Computed values

Calculations on MoO2Cl2* + Si* → MoO2Cl* + SiCl* over Mo(110) at an Si precoverage of 16.9 per nm² (cell cross-section 1.12 nm^2) with r2SCAN+rVV10//rev-vdW-DF2 (remark: the same calculation in rev-vdW-DF2 missed its lab check on clean surfaces' barriers; the surface itself rearranges; the layer rearranges into a higher form than its reference, and a lower one may exist; a ligand has nearly left the adsorbed molecule) yield an activation barrier from the separately adsorbed reactants of 0.78 eV.
Calculations on W substituting for Al at the Σ5 (210)[001] symmetric tilt grain boundary in L12 Al3Sc (one solute atom per 1.12 nm²) with RPBE (remark: not checked against measurements) yield a segregation energy from a substitutional site in bulk Al3Sc (negative if bound) (most stable site) of -0.74 eV.
Calculations on the gas-phase dissociation YHEt2⁻ (rearranged) → YHEt + C2H5⁻ with ωB97M-V//ωB97X-D3(BJ) (remark: not checked against measurements) yield a dissociation energy at 0 K of 3.55 eV.
With RPBE, we obtain for the (110) bcc W/(111) fcc Cu junction incorporating 7 interfacial Cl atoms per nm² of contact area (bottom-to-top order, 14:18 surface-cell match, maximum strain 1.3%, 6° twist between close-packed rows of successive crystals) (remark: the same calculation in r2SCAN missed its lab check; an idealized interface; the parted faces rebuild) a work of separation (at the weakest cut) of 0.33 J/m².
With r2SCAN ΔSCF, we obtain for an O-site vacancy adjacent to H in an interstitial position (V_O–H_i) in ordered Hf0.5Zr0.5O2 (Pc, #7) (polar orthorhombic phase, Hf and Zr in alternate (001) planes, charge +1, on the O site with 2 Hf at 2.04 to 2.14 Å and 1 Zr at 2.17 Å, atom: O with 2 Hf at 2.10 to 2.31 Å and 2 Zr at 2.17 to 2.23 Å, 2.4 Å from the defect) (remark: such values missed their lab check; the H fills the vacancy) a core-level O 1s binding-energy shift (relative to the same site in the perfect crystal) of 0.28 eV, a core-level O 1s binding-energy shift (relative to the mean over O's sites in the perfect crystal) of 0.50 eV, an initial-state part of the O 1s shift (relative to the same site in the perfect crystal) of 0.32 eV and a final-state (screening) part of the O 1s shift (relative to the same site in the perfect crystal) of -0.04 eV.
With RPBE, we obtain for O atom adsorbed on bare NiAl(110) (adsorbate loading of 1.08 per nm²) a shortest bond from adsorbate O to surface Al of 1.83 Å.
Calculations on gas-phase dissociative attachment (e + RhF(NH2) → NH2 + RhF⁻) with B2GP-PLYP-D3(BJ)//ωB97X-D3(BJ) (remark: not checked against measurements; a ground state's spin is unsure) yield a thermochemical threshold energy at 0 K of 1.50 eV.
With r2SCAN+rVV10, we obtain for XeF2 adsorbed on H-terminated Si(111), with one H on each top Si atom (coverage 0.87 per nm², reacted: split into Xe (unbound), F (on Si) and HF (with H from the surface, unbound), 2 Xe-F bonds opened) (remark: not checked against measurements; other products may be lower) a reactive adsorption energy from the gas (negative if exothermic) of -5.58 eV.
With RPBE on rescaled r2SCAN geometries, we obtain for an unsupported nanowire of diameter 1.48 nm with its axis along [110], made of copper dialuminide (CuAl2) (I4/mcm, #140) (wire stoichiometry Al68Cu34, 102 atoms in the 1D unit cell, temperature 300 K, axial current flow) (remark: not checked against measurements; the k-mesh may miscount a channel) a ballistic conductance of 11.1 G₀, a ballistic conductance per cross-sectional area of 0.480 ×10¹⁵ S/m², a ratio to the bulk's ballistic conductance per area of 0.544 and a ratio to the bulk's conductivity (at the same constant relaxation time) of 0.186.
With RPBE, we obtain for V_Sc-V_Al divacancy in ScAl (Pm-3m, #221) (remark: the same calculation in r2SCAN missed its lab check on diffusion in compounds) a migration barrier of 1.09 eV, an activation energy of diffusion, formation plus migration (stoichiometric crystal at 300 °C) of 2.55 eV and a migration barrier counted from the lowest metastable state on its path of 0.81 eV.
With r2SCAN ΔSCF on r2SCAN+rVV10 geometries, we obtain for an F atom (bonded to W; one of 2 alike) of intact adsorbed WF6 on bare MgO(100) (coverage 0.71 per nm²) (remark: not checked against measurements; a bond of the surface opens) an initial-state part of the F 1s shift (relative to F bonded to W in gaseous WF6) of -2.16 eV.
With LAK on r2SCAN geometries, we obtain for an O atom (bonded to 3 In and 1 Zn; 3.86 Å from the defect) at interstitial H (charge -1; as a hydroxyl; nearest metals Ga at 2.4 Å, In at 2.4 Å, Zn at 2.5 Å, Zn at 2.7 Å and In at 3.1 Å) in amorphous InGaZnO_x (In/Ga/Zn molar ratio 2/2/1) (remark: such values missed their lab check; a learned potential made the glass; metals trap two of the electrons, and in HSE06 such forms are almost never as stable as charge +1; includes a lasting rearrangement of the glass) a quadrupole coupling C_Q of ¹⁷O of 1.82 MHz.